Calculated properties

Task: estimate the PBEsol result for In-doped wurtzite AlN with In on 8.33% of cation sites ((0001) layer biaxially strained by -1%, one Al44In4N48 quasirandom cell, no configurational averaging) (remark: not checked against measurements).
Answer: lattice constant a 3.115 Å and lattice constant c 5.078 Å